Simulation summary

NbPd4Au3 in I4/mmm / r²SCAN / N(EF) with SOC: 0.48 per eV per atom
rubidium copper sulfide (Rb3CuS2) in No. 167 / r²SCAN+rVV10 / conduction-band effective mass: 0.44 m_e
intermetallic Y3Ag3Bi4 in No. 220 / r²SCAN with spin–orbit coupling / valence-band spin splitting: 2 meV / magnitude of the conduction-band spin splitting: 12 meV
LaPt3Ga4 in P4/mmm / r²SCAN / reflectivity (450 nm): 40 % / reflectivity (550 nm): 51 % / reflectivity (633 nm): 69 % / reflectivity (650 nm): 71 %
Rb4SiSe4 in No. 137 / r²SCAN+rVV10 shifted to the HSE06 gap / threshold energy for direct absorption of 1 per micrometer: 3.66 eV / calculated E_onset − Eg: 0.49 eV / threshold energy for direct absorption of 10 per micrometer: 4.19 eV / direct absorption coefficient at 589 nm: 0.00 per μm / ideal solar cell efficiency for a 0.5 μm thick absorber with direct absorption only: 0.9 %
C10H8O6Pb in No. 15 / HSE06 / calculated VBM–CBM gap: 5.13 eV
cesium lithium neptunium oxide (Cs2LiNp3O12) in No. 166 / r²SCAN shifted to the HSE06 gap / n(0): 2.09 / ε∞: 4.36 / refractive index at a wavelength of 589 nm: 2.20 / long-wavelength birefringence: 0.133 / birefringence (λ = 589 nm): 0.229 / threshold energy for direct absorption of 1 per micrometer: 3.24 eV
C7H15BrN2O in No. 4 / r²SCAN+rVV10 shifted to the HSE06 gap / n(0): 1.59 / ε∞: 2.52 / refractive index at a wavelength of 589 nm: 1.60 / long-wavelength birefringence: 0.056 / birefringence (λ = 589 nm): 0.060 / Abbe value: 51
strontium lanthanum yttrium telluride (Sr3LaY3Te8) in No. 166 / r²SCAN+rVV10 / 5p-projected electron count per Te site in the occupied bands: 4.8 / barycentre of the filled part of the Te 5p band referenced to the Fermi energy: -3.70 eV
La3Pt5Si in Imma / r²SCAN / N(EF): 0.48 per eV per atom
CaGdCuSeS2 in No. 63 / r²SCAN / distance to the convex hull: 22 meV per atom / atomisation energy per atom: 4.89 eV/atom / mass per unit volume: 5.02 g/cc
intermetallic MgPt2Zn2 in No. 12 / r²SCAN / electric field gradient Vzz at Mg: 2.34 ×10²¹ V/m² / (Vxx − Vyy)/Vzz at the Mg site: 0.18 / absolute value of eQV_zz/h at the magnesium nucleus: 11.3 MHz / highest ν_NQR(Mg): 3.36 MHz / electric field gradient Vzz at Zn: -2.03 ×10²¹ V/m² / (Vxx − Vyy)/Vzz at the Zn site: 0.02